Q: What does HSE06 give for PbMo6O12 (R-3)?
A: The calculated bandgap is 1.81 eV.